Calculated properties

Calculations on the (100) surface of PtNi2Cu5 in I4/mmm (3.6 Å film) with HISS yield a near-Fermi-level density of states (DOS, window half-width ≈ 0.2 eV) of 0.197 states/eV per atom, a spin polarization near the Fermi level of 4.51 % and a highest spin moment of any atom of 0.973 μ_B. Calculations on CaHOAt in C2/m with HSE06 yield an a-axis length of 12.60 Å, a lattice parameter b of 4.180 Å, a cell parameter along the c axis of 7.291 Å, a crystallographic density Dx of 4.891 g cm⁻³, an average nearest-neighbor distance ⟨dNN⟩ of 1.838 Å and a lattice angle β of the conventional cell of 109.2 degrees. Calculations on a 2D sheet of V2MgO2F8 in C2/m (1-layer) with MACE-MPA-0+D3(BJ) (machine-learned potential) yield a cleaving energy of -0.11 J m-2. With PBEsol, we obtain for CaScNi2Al4 in Amm2 (remark: without LO-TO splitting) a highest-frequency Γ mode without LO–TO splitting of 362 cm-1. Calculations on Sc2LiAgSe4 in Ima2 with r2SCAN yield an atomic volume of 21.5 Å³/atom. With r2SCAN, we obtain for the (100) surface of KNOF2 in Pnma (film thickness 6.9 Å) an electron affinity (EA) of 3.05 eV. With HSE06, we obtain for the neutral nickel vacancy (V_Ni) (site 1 of 2) in Ni6PdFe in P-6m2 (24-atom cell, chemical potentials of the pure elements) (remark: doubtful: it includes the strain energy of another functional's geometry) an E_form of -0.01 eV. With HSE06, we obtain for a (111)-cut slab of Rh3Ta (around 11 angstroms thick, outermost rhodium swapped out for cobalt) a net magnetization of 0.43 μB/atom. Calculations on yttrium on the lanthanum site (Y_La) in AlRu2LaO6 in Pmn2_1 (1 of 4 replaced) with PBEsol yield a substitution energy E_sub of -0.24 eV. With PBEsol, we obtain for the (010) surface of La3GaO in C2/m (8.7 Å film) a near-Fermi-level density of states (DOS, window half-width ≈ 0.2 eV) of 1.091 states/eV per atom. Calculations on the neutral gold vacancy (V_Au) (site 1 of 4) in Sn3Ga3Au4 in P3m1 (40-atom supercell) with PBEsol yield a near-Fermi-level density of states (DOS, window half-width ≈ 0.4 eV) of 0.367 states/eV per atom. Calculations on the (001) surface of InTaO4 in C2/m (6.6 Å film) with HSEsol yield a calculated minimum direct band gap of 3.987 eV. Calculations on the (10-10) surface of ZnCoLa in P-62m (film thickness 18.2 Å) with r2SCAN yield a near-Fermi-level density of states (DOS, window half-width ≈ 0.2 eV) of 0.615 states/eV per atom. With PET-MAD-S 1.6 (machine-learned potential), we obtain for germanium on the silicon site (Ge_Si) (site 6 of 6) in PdSi3P2 in P1 (1 of 18 replaced) a substitution energy E_sub of 0.30 eV. With LDA, we obtain for a 2D sheet of ordered GeSe0.5Te0.5 in Pmc2_1 (1-layer) a calculated minimum direct band gap of 0.901 eV. Calculations on the neutral gallium vacancy (V_Ga) (site 1 of 4) in Al5Ga5CdO16 in Cm (27-atom supercell) with TASK yield a calculated maximum bandgap in the neighbourhood of the Fermi energy of 3.768 eV and a calculated highest occupied to lowest unoccupied eigenvalue gap of 0.197 eV. Calculations on titanium on the indium site (Ti_In) in InSbF6 in C2/m (1 of 4 replaced) with HSE06 (remark: doubtful: it relaxed to a cell whose proportions differ from the given one's by over 8%) yield a substitution energy E_sub of -4.08 eV. With PBEsol, we obtain for Pd substituting for Ca in rock-salt CaO in Fm-3m (1 in 16) a total spin moment per cell of 2 μ_B and a highest spin moment of any atom of 1.174 μ_B. Calculations on the (001) surface of AgNbHf in P4/nmm (film thickness 9.6 Å) with HSE06 (remark: doubtful: it includes the strain energy of another functional's geometry) yield a specific surface energy of 3.33 J m-2. Calculations on the neutral arsenic vacancy (V_As) (4-fold site) in Al3B3P4As2 in Cm (48-atom supercell) with r2SCAN yield a total spin moment per cell of 1 μ_B and a highest spin moment of any atom of 0.313 μ_B. With r2SCAN, we obtain for the (010) surface of Al2GaAsSb2 in Cm (film thickness 8.5 Å) a calculated energy band gap of 1.10 eV. With HSE06, we obtain for a neutral O interstitial in Cu3TaS3Te in R3m (32-atom cell) a calculated maximum bandgap in the neighbourhood of the Fermi energy of 2.413 eV and a calculated highest occupied to lowest unoccupied eigenvalue gap of 2.413 eV. Calculations on copper on the nickel site (Cu_Ni) in InNi4Pd in F-43m (x_Cu = 6.25%) with r2SCAN yield an a-axis length of 6.724 Å, an average bond length at the dopant site (6 nearest neighbors) of 2.393 Å and a change in average atomic volume of 0.423 %. Calculations on a neutral Mo vacancy in TiMoS2Se2 in P3m1 (24-atom cell, from the pure elements) with PET-MAD-S 1.6 (machine-learned potential) (remark: doubtful: it includes the strain energy of another functional's geometry) yield an E_form of 5.24 eV. With PET-OMat-S (machine-learned potential), we obtain for Ni2Pt3Co in Cmmm a shear modulus (VRH average) of 89.52 GPa, an isotropic Young's modulus in the Voigt–Reuss–Hill (VRH) scheme of 232.9 GPa, a Poisson's ratio (Hill) of 0.301, an aggregate compressional wave velocity VP of 4.464 km/s, a shear sound speed (polycrystalline) of 2.382 km/s and a Debye temperature from elastic constants of 333.9 K. Calculations on Hg substituting for In (site 3 of 3) in In2AlAs3 in C2 (8.33% Hg) with optB88-vdW yield a calculated highest occupied to lowest unoccupied eigenvalue gap of 0.000 eV. Calculations on Pb substituting for Pd (13-fold site) in Pd6Sn2Te in P-62m (1 in 18) with HSE06 yield a near-Fermi-level density of states (DOS, window half-width ≈ 0.4 eV) of 0.345 states/eV per atom. Calculations on Lu4SiCCl4 in P2/m with PBEsol+D3 yield a mixing enthalpy with respect to R-3m Lu2CCl2 and R-3m Lu2SiCl2 of 48.54 meV/atom. Calculations on GdBiSO2 in Cm with MACE-MPA-0 (machine-learned potential) yield a shear modulus (VRH average) of 19.14 GPa, an isotropic Young's modulus in the Voigt–Reuss–Hill (VRH) scheme of 51.75 GPa, a highest Γ-point phonon frequency of the simulation cell of 474.6 cm-1, a Poisson's ratio (Hill) of 0.352, an aggregate compressional wave velocity VP of 3.500 km/s and a shear sound speed (polycrystalline) of 1.672 km/s. Calculations on neutral carbon at an interstitial site (C_i) in Ga9ZrSc2 in P4/mmm (48-atom supercell) with r2SCAN+SOC yield a near-Fermi-level density of states (DOS, window half-width ≈ 0.4 eV) of 0.335 states/eV per atom. Calculations on AlNi2Ti in P6_3/mmc with r2SCAN yield an a-axis length of 3.988 Å and a cell parameter along the c axis of 7.583 Å. With HISS, we obtain for hafnium on the yttrium site (Hf_Y) in Pd6Y2P3 in P31m (1 of 6 replaced) a near-Fermi-level density of states (DOS, window half-width ≈ 0.4 eV) of 0.366 states/eV per atom.